DFT results

- ThHgN (P4/nmm, tetragonal), neutral N-site vacancy (V_N), N-rich: r2SCAN meta-GGA formation energy E_f 3.30 eV